{"compound": "the aqueous cleavage of the Si-N bond of Si(NH2)3-N(CH3)2 (a cluster model of SiCN) by OH⁻", "system": "3 further explicit waters, etchant at 1 mol/L, associative path", "method": "PBE0-D3(BJ)/SMD//B3LYP-D4", "remark": "this method missed its lab check", "Gibbs energy of the reactant complex relative to the separated reactants (25 °C) [kJ/mol]": 30.7, "Gibbs energy of the first transition state relative to the separated reactants (Si-O forms and H transfer, 25 °C) [kJ/mol]": 69.9, "Gibbs energy of the first intermediate relative to the separated reactants (adduct, 25 °C) [kJ/mol]": 49.8, "Gibbs energy of the second intermediate relative to the separated reactants (adduct, 25 °C) [kJ/mol]": 20.2, "Gibbs energy of the third transition state relative to the separated reactants (Si-N breaks, 25 °C) [kJ/mol]": 24.3, "Gibbs energy of the product complex relative to the separated reactants (25 °C) [kJ/mol]": -42.9}
{"compound": "O-site Cl in amorphous In-Zn mixed oxide ([In]:[Zn] = 1:2)", "system": "average over sites", "method": "DD-PBE0", "remark": "a learned potential made the glass; not checked against measurements; some of its traps are shallow in r2SCAN, and may ionise in a larger cell", "transition level below conduction band (+1/-1) [eV]": -0.61}
{"compound": "SiO2(101) (α-cristobalite, single SiOH: 4.9 nm⁻²)", "system": "C atom (in C7H11Ru; bonded to H, 2 C and Ru) of the adsorbed product of the step O-H* + Ru(EtCp)(dmpd) → O-Ru(dmpd)* + EtCpH (dmpd = 2,4-dimethylpentadienyl), 0.61 nm⁻² coverage", "method": "r²SCAN ΔSCF on r²SCAN+rVV10 geometries", "remark": "not checked against measurements; the product may have lower forms", "core-level C 1s binding-energy shift (relative to C bonded to H, 2 C and Ru in gaseous Ru(EtCp)(dmpd), 1.42, 1.43 and 2.20 Å from its heavy neighbours) [eV]": 0.80, "initial-state part of the C 1s shift (relative to C bonded to H, 2 C and Ru in gaseous Ru(EtCp)(dmpd), 1.42, 1.43 and 2.20 Å from its heavy neighbours) [eV]": 1.14, "final-state (screening) part of the C 1s shift (relative to C bonded to H, 2 C and Ru in gaseous Ru(EtCp)(dmpd), 1.42, 1.43 and 2.20 Å from its heavy neighbours) [eV]": -0.34}
{"compound": "dissociation of adsorbed P2 into 2 P adatoms on the Si-terminated CoSi2(111) surface", "method": "rev-vdW-DF2", "remark": "not checked against measurements", "reaction energy (each species adsorbed separately) [eV]": 0.27}
{"compound": "reduced-density amorphous InGaZnO4 (ρ = 5.24 g cm⁻³)", "system": "In atom (bonded to 6 O; 3.96 Å from the defect) at interstitial H (charge -1; as a hydroxyl; nearest metals Ga at 2.5 Å, In at 2.6 Å, In at 2.9 Å, Ga at 2.9 Å and In at 3.0 Å)", "method": "r2SCAN", "remark": "such values missed their lab check, which had only other elements; a learned potential made the glass; metals trap two of the electrons, and in HSE06 such forms are almost never as stable as charge +1; includes a lasting rearrangement of the glass", "quadrupole coupling C_Q of ¹¹⁵In [MHz]": 145, "field-gradient asymmetry η": 0.39}
{"compound": "Mo(111): cyclo[C(CH2CH3)CH2CH2CHCHCH]* → cyclo[C(CH2CH3)CH2CHCHCHCH]* + H*", "method": "harmonic transition-state theory on r²SCAN+rVV10//rev-vdW-DF2", "remark": "the same calculation in rev-vdW-DF2 missed its lab check on barriers", "log10 of the forward rate constant in s⁻¹ (200 °C)": 10.9, "log10 of the forward rate constant in s⁻¹ (300 °C)": 11.3, "log10 of the forward rate constant in s⁻¹ (400 °C)": 11.5, "log10 of the backward rate constant in s⁻¹ (300 °C, per site at unit coverages)": 7.6, "log10 of the reaction probability per collision from the gas (300 °C)": 0.0}
{"compound": "gas-phase dissociative electron attachment e⁻ + GeH(NMe2) → GeH + NMe2⁻", "method": "ωB97M-V//ωB97X-D3(BJ)", "remark": "not checked against measurements", "thermochemical threshold energy at 0 K [eV]": 2.80}
{"compound": "In2O3 in the amorphous phase", "system": "In atom (bonded to 6 O; 3.84 Å from the defect) at an O vacancy (charge 0; the missing O was bonded to 3 In; nearest metals In at 1.9 Å, In at 2.4 Å, In at 3.1 Å, In at 3.7 Å and In at 3.8 Å)", "method": "r2SCAN", "remark": "not checked against measurements; a learned potential made the glass; the structure isn't a minimum in HSE06; it may ionize in a larger cell; includes a lasting rearrangement of the glass; with the core hole its sign may differ", "initial-state In 1s binding-energy shift (relative to its element's mean in the defect-free film) [eV]": -0.16, "initial-state In 1s binding-energy shift (relative to the same atom without the defect) [eV]": 0.14}
{"compound": "[Cu(H2NSO3)(H2O)3] dissolved in water", "system": "roughly tetrahedral, singlet, ligand bound by 1 amide N; ligand, in any protonation state: sulfamate", "method": "ωB97M-V/SMD//B3LYP-D4 with no outer waters", "intrinsic atomic orbital charge on Cu [e]": 0.73, "intrinsic atomic orbital charge on the H2NSO3 ligand [e]": -0.79, "mean intrinsic atomic orbital charge per water ligand [e]": 0.02, "intrinsic atomic orbital charge on the most positive H [e]": 0.435}
{"compound": "loss of NH2⁺ from gaseous Al(NH2)3⁺ to leave neutral Al(NH2)2", "method": "ωB97M-V//ωB97X-D3(BJ)", "remark": "not checked against measurements", "dissociation energy at 0 K [eV]": 6.82}
{"compound": "O vacancy with 2 added H atoms near the amorphous Al2O3/amorphous InGaZn4O7 interface", "system": "1.0 Å from interface 1 on the amorphous InGaZn4O7 side", "method": "HSE06", "remark": "one site in one model; this method missed its lab check", "isotropic Ga-69 hyperfine coupling of the atom with the most spin (charge state +1) [MHz]": 963.2}
{"compound": "C adatom on Ru(0001)", "method": "rev-vdW-DF2", "remark": "this method missed its lab check", "formation energy (against CH4(g) and H2(g)) [eV]": 1.10}
{"compound": "amorphous In-Ga-Zn oxide (In:Ga:Zn = 1:2:1)", "system": "Ga atom (bonded to 4 O and 1 H; to 5 O without the defect; 1.86 Å from the defect) at interstitial H (charge -1; as H on metal; nearest metals Zn at 1.7 Å, Ga at 1.9 Å, Zn at 2.6 Å, Ga at 2.9 Å and In at 3.0 Å)", "method": "r2SCAN", "remark": "such values missed their lab check; a learned potential made the glass; usually not the lowest form at this charge; includes a lasting rearrangement of the glass", "quadrupole coupling C_Q of ⁷¹Ga [MHz]": 19.7, "field-gradient asymmetry η": 0.55}
{"compound": "germanium", "system": "point defect Sn_Ge, charge q = 0, n_def = 1×10²⁰ cm⁻³", "method": "r²SCAN + T-matrix and Boltzmann transport", "remark": "this method missed its lab check", "lattice thermal conductivity at 300 K (free paths limited by boundaries to 20 nm) [W/(m K)]": 7.67, "lattice thermal conductivity at 300 K (free paths limited by boundaries to 100 nm) [W/(m K)]": 15.9, "lattice thermal conductivity at 300 K (free paths limited by boundaries to 1000 nm) [W/(m K)]": 28.5}
{"compound": "Bi2PdO4", "space_group": "I4cm, #108", "system": "geometry optimized at the r²SCAN level", "method": "r2SCAN", "remark": "it has a gap, or nearly one, in some functional, so may be no metal", "mean Fermi velocity [×10⁵ m/s]": 3.33}
{"compound": "perovskite CaHfO3", "system": "(111) film at 0% biaxial strain, space group P21/c, pseudocubic axes a ≤ b ≤ c, single domain at 0 K and fixed strain", "method": "r²SCAN+rVV10 with PBEsol's Born charges and ε∞", "remark": "not checked against measurements", "mean static permittivity": 28.7, "static permittivity normal to the film": 28.6, "static permittivity along a": 36.2, "static permittivity along b": 25.0, "static permittivity along c": 25.0}
{"compound": "scission of the Si–Si bond in the Si native oxide model cluster SiH(OSiH3)(SiH3)-SiH3 by aqueous HF2⁻", "system": "associative attack at 1 molar etchant, with 3 more water molecules included explicitly", "method": "LC-ωPBE-D3(BJ)/SMD//B3LYP-D4", "remark": "this method missed its lab check; no saddle was found, so a constrained structure stands in for it", "Gibbs energy of the first transition state relative to the separated reactants (Si-F forms, 25 °C) [kJ/mol]": 83.2}
{"compound": "orthorhombic antipolar Hf0.5Zr0.5O2 (space group No. 61, Pbca) containing gallium on 6.25% of its cation sites and charge-balancing oxygen vacancies on 1.56% of its O sites", "system": "epitaxially strained to the (111) plane of the polar phase at +3% biaxial strain, in its own lowest-energy orientation, single Hf15Zr15Ga2O63 SQS", "method": "HSE06 on r²SCAN+rVV10 geometries", "remark": "not checked against measurements", "theoretical band gap (counting any defect levels) [eV]": 5.39}
{"compound": "isolated Sn atom on a suspended pristine GaSe monolayer", "method": "RPBE on r²SCAN+rVV10 geometries", "remark": "the same calculation in r2SCAN+rVV10 missed its lab check", "binding energy (at its deepest site, against the free atom, positive if bound) [eV]": 0.41}
{"compound": "rutile titanium(IV) oxide", "space_group": "P4_2/mnm, #136", "system": "point defect Zn_i", "method": "r²SCAN with HSE06 band edges + a polaron self-interaction correction", "remark": "a lower state may be missing; the host's gap is unsure", "transition level above valence band (+2/+1) [eV]": 3.24, "transition level below conduction band (+2/+1) [eV]": 0.14}
{"compound": "gas-phase fragmentation of precursor ion Si(NH2)2⁺ to product ion Si(NH2)⁺ and neutral NH2", "method": "ωB97M-V//ωB97X-D3(BJ)", "remark": "not checked against measurements", "dissociation energy at 0 K [eV]": 2.68}
{"compound": "free-standing ZrO2 slab (parent phase: monoclinic P21/c, orientation: (011), cation layers: 8)", "system": "ε∥ = +1.5% (biaxial), no surface passivation", "method": "one-shot HSE06 on r²SCAN+rVV10 orbitals and geometries", "remark": "not checked against measurements", "surface energy (mean of both faces, relative to the equally strained crystal) [J/m2]": 1.42, "energy relative to the bulk monoclinic (P21/c) phase without strain [meV per cation]": 443.8, "energy of the equally strained crystal that it was cut from relative to the bulk monoclinic (P21/c) phase without strain [meV per cation]": 11.5}
{"compound": "the gas-phase dissociative ionization e⁻ + CoClBr2 → CoBr2 + Cl⁺ + 2 e⁻", "method": "r²SCAN-D4//ωB97X-D3(BJ)", "remark": "not checked against measurements", "thermochemical threshold energy at 0 K [eV]": 15.63}
{"compound": "Y-substituted Pbca Hf0.5Zr0.5O2 (6.25% of cation sites) carrying both compensating (1.56%) and uncompensated (1.56%) vacancies on the O sublattice", "system": "zero external stress, random alloy modelled by one Hf15Zr15Y2O62 SQS", "method": "r²SCAN+rVV10", "remark": "not checked against measurements", "energy relative to the polar Pca21 phase [meV per formula unit]": -10.3}
{"compound": "Ta(NH3)Br* decomposition to TaBr* and NH3* over the N-terminated (10-11) facet of epsilon-TaN", "method": "rev-vdW-DF2", "remark": "the barrier may be too low, as DFT didn't follow the whole path; the saddle is mainly another motion than the bond's breaking", "Ta-N distance in the transition state (breaking bond) [Å]": 2.66, "magnitude of the transition state's imaginary frequency (rigid slab) [cm-1]": 99, "net Bader charge on the adsorbate in the transition state [e]": 0.79, "zero-point correction to the forward barrier [eV]": -0.02}
{"compound": "a 4-layer stack of WS2 in AbA BcB AbA BcB stacking", "system": "sites lettered from the bottom, anions in capitals, doped by two symmetric gates, carriers at 300 K, atoms held fixed, steps are vacuum above minus below, each extrapolated to the plane midway between the outermost atoms", "method": "r²SCAN+rVV10", "remark": "this method missed its lab check", "electrostatic potential step with 3×10¹³ electrons per cm² [mV]": -17.0}
{"compound": "OSiO adsorbed on Si-terminated PtSi(011) (axes b < a < c)", "method": "rev-vdW-DF2", "remark": "this method missed its lab check", "formation energy (against H2O(g), SiH4(g) and H2(g)) [eV]": -3.07}
{"compound": "Cl-adsorbed AlN(10-10) (θ = 4.3 Cl/nm², initially adsorbate-free surface)", "system": "surface unit cell of 0.93 nm²", "method": "r²SCAN+rVV10", "remark": "a rebuilt layer, which a real surface needn't reach", "highest occupied level of the slab's upper half (relative to vacuum) [eV]": -6.36, "lowest unoccupied level of the slab's upper half (relative to vacuum) [eV]": -4.24}
{"compound": "wurtzite GaN co-doped with Li (12.5% of cation sites) and Ta (12.5% of cation sites)", "system": "cell and ions relaxed to zero stress, one Ga36Li6Ta6N48 SQS cell, single ferroelectric domain", "method": "PBEsol", "remark": "the same calculation in r2SCAN+rVV10 missed its lab check; the gap is narrow, which makes responses unsure", "piezoelectric constant d31 [pm/V]": -1.5, "piezoelectric constant d15 [pm/V]": -2.9}
{"compound": "wurtzite ZnO", "space_group": "P63mc", "system": "N on O's site, charge 0, spin 1/2, about Cs symmetry, nucleus: Zn with 1 N at 1.96 Å and 3 O at 1.97 to 1.99 Å, 1.96 Å from the atom with the most spin", "method": "HSE06", "remark": "its structure isn't quite that of the measured centre; the isotropic part lacks core polarization", "isotropic ⁶⁷Zn hyperfine coupling a [MHz]": -14.7, "axial ⁶⁷Zn hyperfine coupling b (A∥ = a + 2b) [MHz]": 4.15}
{"compound": "elemental silicon", "system": "point defect Tl_Si, charge 0, spin 1/2, about C3v symmetry, nucleus: Si with 4 Si at 2.33 to 2.36 Å, 2.33 Å from the atom with the most spin, mean of 3 alike", "method": "PBEsol on HSE06 geometries", "remark": "probably depends on the cell's size", "net spin on the atom (in its Voronoi cell) [electrons]": 0.017}
{"compound": "amorphous Ga-Zn oxide (Ga:Zn = 2:1)", "system": "Ga atom (neighbours O at 1.85, 1.85, 1.86 and 1.87 Å; nearest metal Zn at 2.82 Å; 7.81 Å from the defect) at an O vacancy holding one H (charge 0; as H on metal; the missing O was bonded to 2 Ga and 1 Zn; nearest metals Ga at 1.9 Å, Ga at 2.0 Å, Zn at 2.1 Å, Ga at 2.6 Å and Zn at 3.1 Å)", "method": "r2SCAN", "remark": "a learned potential made the glass; this form is never the stable one in HSE06", "net s spin on the atom (in its PAW sphere) [electrons]": 0.005, "net p spin on the atom (in its PAW sphere) [electrons]": 0.004, "net d spin on the atom (in its PAW sphere) [electrons]": 0.001}